Q: What does B2GP-PLYP-D3(BJ)//ωB97X-D3(BJ) give for the gas-phase dissociative electron attachment e⁻ + InCl(OH) → In(OH)⁻ + Cl (remark: not checked against measurements)?
A: The thermochemical threshold energy at 0 K is 1.87 eV.

Task: estimate the B2GP-PLYP-D3(BJ)//ωB97X-D3(BJ) result for the gas-phase dissociative electron attachment e⁻ + RhCp(CO)(N2) → Rh(CO)(N2)⁻ + Cp (remark: not checked against measurements).
Answer: thermochemical threshold energy at 0 K 1.42 eV

Task: estimate the r2SCAN-D4//ωB97X-D3(BJ) result for the gas-phase ion-pair formation e⁻ + Al(MeCp)Me → Al(MeCp)⁺ + CH3⁻ + e⁻ (remark: not checked against measurements).
Answer: thermochemical threshold energy at 0 K 8.48 eV

Q: What does r2SCAN-D4//ωB97X-D3(BJ) give for the gas-phase dissociative ionization e⁻ + TaCl4(OiPr) → TaCl3(OiPr) + Cl⁺ + 2 e⁻ (remark: not checked against measurements)?
A: The thermochemical threshold energy at 0 K is 17.06 eV.

Q: What does ωB97M-V//ωB97X-D3(BJ) give for the gas-phase dissociative electron attachment e⁻ + W(NtBu)2(NMe2)2 → W(NtBu)(NMe2)2 + NtBu⁻ (remark: not checked against measurements)?
A: The thermochemical threshold energy at 0 K is 5.02 eV.

Q: What does PBE0-D3(BJ)//ωB97X-D3(BJ) give for the gas-phase dissociative ionization e⁻ + SiH2(SMe2) → SiH(SMe2) + H⁺ + 2 e⁻ (remark: not checked against measurements)?
A: The thermochemical threshold energy at 0 K is 16.73 eV.

Task: estimate the B2GP-PLYP-D3(BJ)//ωB97X-D3(BJ) result for the gas-phase dissociative ionization e⁻ + Hf(OMe)4(NHMe2) → Hf(OMe)3(NHMe2)⁺ + OCH3 + 2 e⁻ (remark: not checked against measurements).
Answer: thermochemical threshold energy at 0 K 9.07 eV

Q: What does r2SCAN-D4//ωB97X-D3(BJ) give for the gas-phase dissociative ionization e⁻ + ZnEt2(AsH3) → ZnEt2 + AsH3⁺ + 2 e⁻ (remark: not checked against measurements)?
A: The thermochemical threshold energy at 0 K is 9.83 eV.

Task: estimate the B2GP-PLYP-D3(BJ)//ωB97X-D3(BJ) result for gas-phase dissociative attachment (e + SiCl(OH)3 → OH + SiCl(OH)2⁻) (remark: not checked against measurements).
Answer: thermochemical threshold energy at 0 K 3.75 eV

Task: estimate the CCSD(T)//ωB97X-D3(BJ) result for gas-phase dissociative attachment (e + SeCl(SH) → SH + SeCl⁻) (remark: not checked against measurements).
Answer: thermochemical threshold energy at 0 K -0.09 eV

Q: What does r2SCAN-D4//ωB97X-D3(BJ) give for the gas-phase electron-impact dissociative ionization Co(CO)(NO)(OH2) + e⁻ → H2O⁺ + Co(CO)(NO) + 2e⁻ (remark: not checked against measurements)?
A: The thermochemical threshold energy at 0 K is 13.25 eV.

Q: What does r2SCAN-D4//ωB97X-D3(BJ) give for the gas-phase dissociative electron attachment e⁻ + GaF3(SMe2) → GaF3⁻ + Me2S (remark: not checked against measurements)?
A: The thermochemical threshold energy at 0 K is -0.52 eV.